DFT results

| crystal | system | theory | remark | change in adsorption energy relative to the clean surface (positive = weaker binding) [eV] |
|---|---|---|---|---|
| CH3CH2I(ads) on C6H6-precovered Mo(110) with a C6H6 areal density of 1.7 × 10^14 cm⁻² | slab cell with a surface area of 1.75 nm² | RPBE//rev-vdW-DF2 | the same calculation in rev-vdW-DF2 missed its lab check on clean surfaces; the clean surface's cell may differ in width | 0.33 |